According to HSE06, Ni5AuInCo [Immm] (remark: doubtful: it includes the strain energy of another functional's geometry) has an energy of mixing from Ni5AuIn2 and Ni5AuCo2 in the I4/mmm structure of 7.149 meV/atom.